Calculated properties

A Zn atom (with a share of the trapped electrons; neighbours O at 1.92, 2.09 and 2.09 Å; nearest metal Zn at 2.32 Å; 2.51 Å from the defect) at interstitial H (charge -1; as a hydroxyl; nearest metals Zn at 2.4 Å, Zn at 2.4 Å, Zn at 2.5 Å, Zn at 2.5 Å and Ga at 2.6 Å) in low-density a-InGaZnO4 model with ρ = 4.75 g·cm⁻³ was studied in r2SCAN (remark: such values missed their lab check; a learned potential made the glass; it may ionize in a larger cell; metals trap two of the electrons, and in HSE06 such forms are almost never as stable as charge +1), where its quadrupole coupling C_Q of ⁶⁷Zn equals -22.8 MHz and its field-gradient asymmetry η equals 0.59.
A Zn atom (bonded to 5 O at 1.93 to 2.27 Å) in amorphous InGaZnO_x (In/Ga/Zn molar ratio 1/1/2) (no defects, quench #3) was studied in r²SCAN with semicore states (remark: such values missed their lab check; a learned potential made the glass), where its quadrupole coupling C_Q of ⁶⁷Zn equals 15.3 MHz.
Within r²SCAN with semicore states, a Zn atom (bonded to 4 O at 1.91 to 2.08 Å) (the 2nd highest in coupling of 3 such) in amorphous InGaZnO_x (In/Ga/Zn molar ratio 2/2/1) (no defects, quench #1) (remark: such values missed their lab check; a learned potential made the glass; the sign means little, as η is near 1) is found to have a quadrupole coupling C_Q of ⁶⁷Zn of -22.3 MHz.
A Zn atom (bonded to 4 O; 3.49 Å from the defect) at an O vacancy holding two H (charge 0; as two H on metals; the missing O was bonded to 1 In, 2 Ga and 1 Zn; nearest metals Ga at 1.8 Å, Ga at 2.1 Å, In at 2.1 Å, Zn at 2.6 Å and Zn at 3.6 Å) in amorphous InGaZnO_x (In/Ga/Zn molar ratio 1/2/1) was studied in LAK on r²SCAN geometries (remark: such values missed their lab check; a learned potential made the glass), where its quadrupole coupling C_Q of ⁶⁷Zn equals -22.1 MHz.